DFT results

Within HSE06, LiZn₂AlS₄ in No. 31 is found to have a mean atomic volume of 19.9 Å3/atom. Within r²SCAN, Ru₃₂Cu₈C in No. 164 (NSP calculation) is found to have a mean atomic volume of 13.1 Å3/atom.